Crystal  Case  Method  Remark  Ionisation potential averaged over the two faces [eV]  Electron affinity averaged over both surfaces [eV]  Calculated VBM–CBM gap (counting any surface states) [eV]
vacuum-separated Hf0.5Zr0.5O2 (100) slab containing 6 cation layers and constructed from the monoclinic structure (space group P21/c)  alternating Hf/Zr planes, under -1.5% in-plane biaxial strain, no adsorbates  r²SCAN+rVV10  not checked against measurements; the k-mesh can miss a band edge  7.54  3.39  4.15